Calculated properties

Q: What does r²SCAN ΔSCF on r²SCAN+rVV10 geometries give for a Ru atom (bonded to 4 O) of intact adsorbed RuO4 on clean Pd(111) (coverage 0.95 per nm²) (remark: its lab check passed, but had no case like this; its calibration, in a metal, may not carry over; less sure for a transition metal in a compound)?
A: The Ru 3d5/2 binding energy (referenced to the Fermi level, calibrated to one measured line) is 283.00 eV.